Simulation summary

* orthorhombic Cd2Zn3S2Se3 (Imm2, #44): PBEsol Voigt–Reuss–Hill shear modulus 22.98 GPa, Hill-averaged Young's modulus 61.55 GPa, ν_H 0.339, aggregate compressional wave velocity V_P 4.272 km/s, v_t (polycrystal) 2.107 km/s